crystal & symmetry & system & method & remark & result \\
\hline
Cl4 Cs2 Mg1(100) & No. 139 & d$_{slab}$ = 12.6 Å & LAK & - & calculated smallest direct gap 5.103 eV \\
RbK4CuSb2 & R-3m & - & HSE06 hybrid DFT & - & calculated smallest direct gap 1.644 eV \\
FrLuSe2 & - & (11-20) film, about 8 Å thick (on the ordered crystal's own axes), with Cs for the outermost Fr & HSE06 hybrid DFT & - & calculated smallest direct gap 2.929 eV \\
H2 K1 N1 & No. 18 & - & HSE12s & - & calculated smallest direct gap 3.980 eV \\
FrNaH2 & P4/nmm & - & r2SCAN meta-GGA & - & calculated smallest direct gap 3.174 eV \\
Al1 As2 Ga3 N2(010) & No. 8 & d$_{slab}$ = 7.1 Å & DFT-LDA & - & calculated smallest direct gap 0.720 eV \\
Cd1 O3 Zn2 & No. 36 & - & GLLB-SC & - & calculated smallest direct gap 1.609 eV \\
GeO & Pca21 & sheet, 1 layer & LAK & - & calculated smallest direct gap 3.939 eV \\
CdZn2Se3 & Cc & (010) surface, 18.4 Å film & r2SCAN+D4 & - & calculated smallest direct gap 1.831 eV \\
Mo3 S6 Se4 W2 & No. 8 & - & HISS+SOC & - & calculated smallest direct gap 1.978 eV; hole mass (harmonic mean over directions) 0.682 m_e \\
Ba1 In2 Te4(100) & No. 97 & d$_{slab}$ = 16.9 Å & HSE06 hybrid DFT & - & calculated smallest direct gap 1.911 eV \\
Pb2 S3 Sn2 Te1(100) & No. 2 & d$_{slab}$ = 20.7 Å & DFT (PBEsol) & doubtful: the gap is so narrow that the bands may be crossed or inverted & calculated smallest direct gap 0.184 eV \\